First-principles data

* zincite (ZnO), nitrogen at the oxygen position, charge +1, 2 unpaired electrons: DFT-r2SCAN d(N–Zn) to the closest Zn atom 1.95 Å, d(N–Zn) for the 2nd closest Zn atom 1.97 Å, separation between nitrogen and its 3rd closest neighbouring zinc atom 1.98 Å, separation between nitrogen and its 4th closest neighboring zinc atom 1.99 Å